{"compound": "(0001) surface of β-Si3N4 terminated by OH (6.0 nm⁻²) and NH (6.0 nm⁻²)", "system": "etch step (*N)2(*NH)SiF + HCl(g) → (*N)(*NH)SiClF + *NH (HCl breaking the Si-N back bond (to *N)), periodic slab with a lateral area of 1.50 nm²", "method": "r2SCAN+rVV10", "remark": "not checked against measurements; the surface is metastable, as it has a lower form", "energy change on adsorption of the intact reactant (negative if bound) [eV]": -0.38}
{"compound": "bare TiN (100) substrate", "system": "surface Ti atom (bonded to 5 N, and to F of the adsorbate; 0.1 Å below the adsorbate-free surface's top heavy atom; one of 2 alike) beside intact adsorbed SiF2, adsorbed at an areal density of 0.86/nm²", "method": "RPBE ΔSCF on r2SCAN+rVV10 geometries", "remark": "its lab check passed, but had no case like this", "Ti 2p3/2 binding energy shift relative to the substrate peak [eV]": 0.12}
{"compound": "Re", "space_group": "P63/mmc", "system": "free-standing 0.63 nm thick (10-11) film, 6 atomic layers, both faces Re-terminated and cut 0.35 Å above the next layer", "method": "RPBE on rescaled r2SCAN geometries", "remark": "not checked against measurements", "E − E_bulk per atom at 0 K [eV per atom]": 0.938, "excess energy per unit nominal surface area at 0 K [J/m^2]": 3.17}
{"compound": "α-cristobalite SiO2(101) with 4.9 single silanols per nm²", "system": "surface O atom (bonded to H and Si, and to Sn of the adsorbate; donating an H bond to O; level with the adsorbate-free surface's top heavy atom) beside intact adsorbed SnCl2, coverage 0.61 per nm²", "method": "r2SCAN+rVV10", "O-H bond distance [Å]": 0.98, "O-Si bond distance [Å]": 1.67, "distance from surface O to the bonded Sn atom of the adsorbate [Å]": 2.31, "hydrogen-bond distance from the donated H to the O acceptor [Å]": 2.15}
{"compound": "the reactant complex of the gas-phase ligand exchange Nb(CH3)3F2 + Al(CH3)3 → Nb(CH3)4F + Al(CH3)2F", "system": "singlet", "method": "ωB97X-D3(BJ)", "r_Nb–F (bond cleaved in the reaction) [Å]": 1.97, "Mayer bond order for the niobium–fluorine bond that undergoes cleavage in the reaction": 0.60, "r_Al–C (bond cleaved in the reaction) [Å]": 1.98, "Mayer bond order for the aluminum–carbon bond that undergoes cleavage in the reaction": 1.02, "d(Nb–C) for the bond formed by the reaction [Å]": 3.69, "MBO of the Nb–C bond that forms in the reaction": 0.04}
{"compound": "Ta5N6", "space_group": "#193", "system": "Nb hopping between interstitial positions", "method": "DFT (r2SCAN)", "Bader charge on Nb at the saddle point [e]": 1.76, "magnetic moment of Nb at the transition state [Bohr magnetons]": 0.48, "saddle-point relaxation volume [Å3]": 15.5, "minimum Nb-N distance at the transition state [Å]": 1.94}
{"compound": "In-Zn-O in the amorphous phase (In:Zn at. ratio 1:5)", "system": "Zn atom (bonded to 4 O; 3.84 Å from the defect) (the higher in coupling of 2 such) at interstitial H (charge -1; as a hydroxyl; nearest metals Zn at 2.0 Å, Zn at 2.3 Å, Zn at 2.5 Å, Zn at 2.5 Å and Zn at 2.8 Å)", "method": "DFT (r2SCAN)", "remark": "such values missed their lab check; a learned potential made the glass; it may ionize in a larger cell; metals trap two of the electrons, and in HSE06 such forms are almost never as stable as charge +1", "⁶⁷Zn NQCC (C_Q) [MHz]": 28.6, "quadrupolar asymmetry parameter ηQ": 0.56}
{"compound": "adsorbate-free AlN(10-10)", "system": "band of the C-H stretch of CH3 bonded to N (the 6th highest in wavenumber of 6 such; one mode per cell) at the reacting site after the step Hf(NMe2)4 → Hf(NMe2)3* + NMe2*, lateral cell size 0.9 nm²", "method": "HSE06-D3(BJ)", "remark": "the product may have lower forms", "⟨d⟩ of the stretching bonds [Å]": 1.131}